DFT results

formula, case, functional, remark, bond length C-F [Å], bond length C-C [Å]
H-covered Si(100)-p(2×1) with all dimers doubly occupied (one H per dimer Si), "C atom (in C4F5; bonded to 2 F and C; 3.4 Å above the adsorbate-free surface's top heavy atom) of reacted hexafluorobutadiene (split into C4F5 (on Si) and F (on Si)), coverage 0.85 per nm²", r2SCAN+rVV10, other products may be lower, 1.31, 1.33